Sn2CdMgO6 (#146); SevenNet-0+D3(BJ) (machine-learned potential) (remark: without LO-TO splitting); top zone-centre optical mode: 602 cm-1
LaOCl (#129); GW (G₀W₀@PBE); theoretical bandgap: 6.3 eV